{"formula": "anatase-type TiO2 with Ti-site co-doping by 2 Ga and 1 Mo per 8 formula units", "case": "lowest arrangement found, stress-free, space group Cm, the ideal anatase cell's axes a ≤ b", "xc": "PBEsol on r2SCAN+rVV10 geometries", "remark": "not checked against measurements", "mean Born dynamical charge of molybdenum in the a direction [e]": 6.72, "average Mo Born charge Z* parallel to b [e]": 6.91, "mean Born effective charge Z*cc of Mo [e]": 7.01, "mean Born dynamical charge of oxygen in the a direction [e]": -2.91, "average O Born charge Z* parallel to b [e]": -2.88, "mean Born effective charge Z*cc of O [e]": -2.59}